Computed values

orthorhombic SnSiO4 [C222_1]
functional: RPBE
electron band mass: 0.59 mₑ

tetragonal Al4Sb2AsP [P-42m]
functional: DFT-PBEsol
electron band mass: 0.16 mₑ